DFT results

Q: What does GW (G0W0@PBEsol) give for Sc$_{5}$GaN$_{6}$ (P$\bar{6}$m2, hexagonal)?
A: The calculated bandgap energy is 2.23 eV.

Task: estimate the DFT (PBE) result for AlGa$_{5}$N$_{6}$ (P31m, trigonal) (+1% uniaxial strain along [11-20]).
Answer: calculated bandgap energy 2.03 eV

Q: What does DFT (r2SCAN) give for InAlAs2 (P-6m2)?
A: The average Fermi velocity is 3.837 10⁵ m/s.

Task: estimate the DFT (LDA) result for PtNbS$_{4}$ (P2/m, monoclinic).
Answer: electronic DOS g(E$_{F}$) 0.673 states/eV per atom